Computed values

r2SCAN+D3(BJ) predicts that V substituting for Zn (site 2 of 2) in Cd2ZnTe3 [P1] (1 in 4) has a net spin moment of the cell of 3 μB and a largest spin moment on one atom of 2.650 μB.